Calculated properties

## RhB (space group P63/mmc)
PBE results
remark: doubtful: it includes the strain energy of another functional's geometry
ΔH_f: -0.38 eV per atom